HSE06 on r2SCAN+rVV10 geometries predicts that the 3-cation-layer free-standing (111) slab of cubic P-43m ZrO$_{2}$ (pristine surface, fixed symmetry) (remark: not checked against measurements; keeps its phase only while its symmetry is held; the k-mesh can miss a band edge) has an electron affinity from the bulk band edge for the surface with the higher vacuum level of 2.55 eV and a χ (bulk CBM, lower-E$_{vac}$ side) of 2.50 eV. one-shot HSE06 on r2SCAN+rVV10 orbitals and geometries gives a free-standing (-111) film of 8 cation layers cut from monoclinic (P21/c) HfO2 (with 4 H2O taken up on each face per 44 Å² cell) (remark: not checked against measurements; some molecules are loosely bound and turn easily; sensitive to the arrangement of H; the k-mesh can miss a band edge) an average bulk-based EA of the two surfaces of 0.46 eV.